Computed values

- Zn2AsF (space group R3m, no. 160): PW91 average DOS within approximately ±0.2 eV of the Fermi level 0.041 states/eV per atom